DFT results

compound, symmetry, system, functional, remark, result
amorphous form of InGaZnO4, -, "O atom (of a hydroxyl; neighbours In at 2.12 Å (which has 6 O), In at 2.12 Å (6 O); H at 0.963 Å; 0.96 Å from the defect) at an O vacancy holding two H (charge +2; as one H on metal and a hydroxyl; the missing O was bonded to 2 Ga and 1 Zn; nearest metals Ga at 1.8 Å, Ga at 1.9 Å, Zn at 2.5 Å, Zn at 3.9 Å and Ga at 3.9 Å)", r²SCAN, "such values missed their lab check; a learned potential made the glass; the sign means little, as η is near 1", quadrupole coupling C_Q of ¹⁷O -7.47 MHz; field-gradient asymmetry η 0.89
quartz (SiO2), P3221, "B on the Si site paired with C on the O site, charge 0, spin 1/2, about C1 symmetry, nucleus: Si with 3 O at 1.62 to 1.63 Å and 1 C at 1.85 Å, 1.85 Å from the atom with the most spin", PBEsol on HSE06 geometries, the isotropic part lacks core polarization, isotropic ²⁹Si hyperfine coupling a 44.4 MHz; axial ²⁹Si hyperfine coupling b (A∥ = a + 2b) -3.44 MHz